formula  symmetry  theory  remark  calculated band gap Eg [eV]
half-Heusler LiAlSn  -  HSE06 hybrid DFT  -  0.47
La2HgOsO8  C2/m  HSE06 hybrid DFT  -  1.92
Na₂MnI₂Br₂  Cmmm, no. 65  HSE06 hybrid DFT  -  3.71
K₃PrPm₂O₆  C2/m, no. 12  r2SCAN meta-GGA  4f levels left out  4.14
CsPu2F7  Cmmm  r2SCAN meta-GGA  -  1.24
In₆Te₇  P2₁/m, no. 11  HSE06 hybrid DFT  -  0.00
Sc₆MoO₁₂  R3̄, no. 148  GW (G0W0 from r²SCAN)  -  4.09
CaSeO₃  P2₁/m, no. 11  HSE06 hybrid DFT  -  4.81
C8H8N2O4  P-1  HSE06 hybrid DFT  -  3.00
PbZnSn₂Cl₈  P1̄, no. 2  r²SCAN+rVV10  -  3.25
Na₄LiBr₅  R3̄m, no. 166  HSE06 hybrid DFT  -  5.58
Ra₅CmO₆  C2/m, no. 12  r2SCAN meta-GGA  -  0.00